PBEsol gives Sb diffusion in bulk Ru (remark: the same calculation in r2SCAN missed its lab check) an energy difference between substitutional Sb and the most stable state of Sb there of 0.00 eV and an E(Sb_Ru + V_Ru pair) − E(most stable Sb state there) of 2.36 eV.